DFT results

formula  case  theory  remark  result
AlN (wurtzite), Be content 12.5% and Ti content 12.5% of cation sites  cell and ions relaxed to zero stress, single Al₃₆Be₆Ti₆N₄₈ SQS cell  LDA  not checked against measurements  unit-cell parameter a 3.094 Å; c-axis lattice constant 4.847 Å
the gas-phase dissociation MoCp2(OH)2⁻ (rearranged) → MoCp(OH)2⁻ + Cp  -  ωB97M-V//ωB97X-D3(BJ)  not checked against measurements; a ground state's spin is unsure  E_diss at 0 K 2.30 eV
the gas-phase dissociative electron attachment e⁻ + YH(NHMe)2 → YH(NHMe)⁻ + NHMe  -  PBE0-D3(BJ)//ωB97X-D3(BJ)  not checked against measurements  thermodynamic threshold energy at 0 K 3.07 eV
wurtzite CoO(0001) with 5.7 bridging OH per nm² (a model of native cobalt oxide)  reaction O-H* + Ru(EtCp)2 → O-Ru(EtCp)* + EtCpH (Ru(EtCp)2 = bis(ethylcyclopentadienyl)ruthenium) at a full inhibitor layer of acetylacetone (enol) (bound by Hacac + OH* → C5H7O2* + H2O; 2.8 per nm²), less one molecule per cell,, in-plane cell area 1.40 nm², pressure of the gas 10 Pa  transition-state theory on r²SCAN+rVV10  not checked against measurements; an unconfirmed saddle; other bonds change too; with estimated vibrations  log10(r_net / s⁻¹) per site at 150 °C, competing reactions neglected -26.1; log10(r_net / s⁻¹) per site at 250 °C, competing reactions neglected -21.3; log10(r_net / s⁻¹) per site at 350 °C, competing reactions neglected -18.0